Calculated properties

compound & case & method & remark & net Bader charge of the zirconium atom in the ground state [e] & atoms-in-molecules (AIM) charge on Zr with the core vacancy present and its charge counted [e] \\
\hline
surface-hydroxylated m-ZrO2(-111) (4.5 OH_br/nm²) & surface Zr atom (bonded to 6 O, and to Cl of the adsorbate; 1.7 Å below the adsorbate-free surface's top heavy atom; one of 2 alike) beside intact adsorbed Si(nPr)Cl3, areal coverage of 0.75 per square nanometer & r²SCAN on r²SCAN+rVV10 geometries & partly dissociated, with a bond stretched by over 18%; at best metastable, as a reacted form is lower; a bond of the surface opens & 2.62 & 2.66 \\